Calculated properties

Calculations on a neutral H vacancy (Vac_H) in a sheet of HSe2V (48-atom cell, chemical potentials of the pure elements) with PET-OMat-S (machine-learned potential) yield an E_form of -0.25 eV.